Computed values

MACE-MPA-0 (machine-learned potential) predicts that orthorhombic intermetallic Mn2FeNi9 (Cmmm, orthorhombic) has a formation energy of -0.12 eV/atom.